formula, case, functional, remark, "trap energy ET − EV for the 0/-1 transition, referenced to the Ge valence band [eV]"
regular Ge-Ge bond with added F near the interface of GeO2 on Ge(001), at a depth of 1.1 Å in the Ge from interface 1, TASK, one site in one model; one charge is only metastable; the same calculation in HSE06 missed its lab check, -0.12